Relaxed structures from a DFT study of the aqueous cleavage of the Si-O bond of Si(C2H5)(OH)2-OSiH3 (a cluster model of a low-k film or a silane's monolayer) by water (helped by H3PO4); 3 further explicit waters

They can include metastable forms and fragments. Learned potentials proposed many of the starting structures.

The products' complex (2 C, 21 H, 11 O, 1 P and 2 Si atoms, singlet), relaxed in B3LYP-D4 in a continuum of water:
37
pbc="F F F"
C 1.83 3.614 0.153
C 1.465 2.688 -1.02
Si 0.081 1.512 -0.672
O -0.285 0.66 -2.008
O 0.441 0.502 0.596
O 2.299 -1.316 0.079
Si 3.654 -1.103 -0.854
O 0.545 -3.244 -0.306
O -3.022 -1.949 3.083
P -1.995 -1.734 1.895
O -1.192 -2.97 1.741
O -1.214 -0.443 2.309
O -2.796 -1.412 0.587
O -1.293 -1.79 -1.816
O -3.621 0.961 0.268
O -1.298 2.308 -0.19
H 2.144 3.038 1.038
H 0.975 4.242 0.454
H 2.658 4.291 -0.113
H 2.342 2.087 -1.32
H 1.189 3.28 -1.91
H -0.669 -0.262 -1.936
H 1.177 -0.157 0.456
H 4.584 -2.249 -0.697
H 4.293 0.142 -0.374
H 3.297 -0.965 -2.288
H 0.825 -4.165 -0.415
H -0.066 -3.224 0.476
H -3.606 -1.194 3.28
H 1.702 -2.105 -0.083
H -0.562 -0.065 1.617
H -0.587 -2.368 -1.45
H -1.923 -1.712 -1.072
H -4.189 1.042 -0.514
H -3.157 -0.445 0.468
H -2.812 1.496 0.068
H -1.215 3.012 0.473
